{"formula": "Ru₂TaTi", "sg": "P2/m, no. 10", "xc": "PBE", "average distance from the Ru site to its 12 nearest neighbors [Å]": 2.832}